DFT results

- YSbF₈ (P2₁/m): r²SCAN average on-site IFC (Y) 235 N/m, average on-site IFC (Sb) 804 N/m, average on-site IFC (F) 153 N/m
- Dy₂OS₂ (Pnma), at 600 K: r²SCAN median phonon group velocity (heat-carrying modes, minimum-κ direction) 1.8 km s⁻¹, median phonon lifetime (heat-carrying modes, minimum-κ direction) 15 ps
- Ag2Ga2SeS3 (C2): r²SCAN frequency of the highest polar LO mode 381 cm^-1
- La₂BiCuS₅ (Pnma): r²SCAN vibrational free energy at 50 K 30 meV/atom, vibrational free energy at 100 K 25 meV/atom, vibrational free energy at 200 K 4 meV/atom, vibrational free energy at 298 K -28 meV/atom, vibrational free energy at 600 K -168 meV/atom, vibrational free energy at 1000 K -413 meV/atom
- BaSm₂S₄ (Pnma): r2SCAN+rVV10 √⟨u²⟩ per Cartesian component for Ba at 0 K 0.039 Å, √⟨u²⟩ per Cartesian component for Sm at 0 K 0.036 Å, √⟨u²⟩ per Cartesian component for S at 0 K 0.052 Å
- InSiSe₃ (P3̄1m): r2SCAN+rVV10 and r2SCAN strongest IR peak position 416 cm^-1, integrated molar absorption coefficient of the strongest IR band 629 km/mol, total infrared intensity 1215 km/mol, frequency of the highest polar LO mode 434 cm^-1
- NaBa₃SbO₆ (R3̄c): r²SCAN √⟨u²⟩ per Cartesian component for Na at 298 K 0.104 Å, √⟨u²⟩ per Cartesian component for Ba at 298 K 0.083 Å, √⟨u²⟩ per Cartesian component for Sb at 298 K 0.062 Å, √⟨u²⟩ per Cartesian component for O at 298 K 0.092 Å
- LiAsF₆·3H₂O (P6₃mc): HSE06 ion-clamped dielectric constant 1.97, index of refraction (n) 1.40, birefringence 0.026, below-bandgap Fresnel reflectance 0.028, high-frequency polarizability α∞ 9.15 Å³ per formula unit
- Ag₂CdSiTeS₃ (Cm), holes: HSE06 + spin-orbit coupling absolute Seebeck coefficient S(T = 300 K) at doping level N = 1e+18 cm⁻³ 567 uV/K, absolute Seebeck coefficient S(T = 300 K) at doping level N = 1e+19 cm⁻³ 370 uV/K, absolute Seebeck coefficient S(T = 300 K) at doping level N = 1e+20 cm⁻³ 186 uV/K, absolute Seebeck coefficient S(T = 300 K) at doping level N = 1e+21 cm⁻³ 53 uV/K
- painite (CaAl₉ZrO₁₅(BO₃)): r²SCAN strongest IR peak position 502 cm^-1, integrated molar absorption coefficient of the strongest IR band 3171 km/mol, total infrared intensity 25660 km/mol, frequency of the highest polar LO mode 1355 cm^-1
- rock-salt calcium telluride (Fm3̄m): HSE06 + spin-orbit coupling intrinsic electrical conductivity divided by the relaxation time at 900 K 3.5e-05 ×10¹⁸ per Ω m s
- Bi₃InS₆ (Cmc2₁): r2SCAN+rVV10 average on-site IFC (Bi) 77 N/m, average on-site IFC (In) 160 N/m, average on-site IFC (S) 92 N/m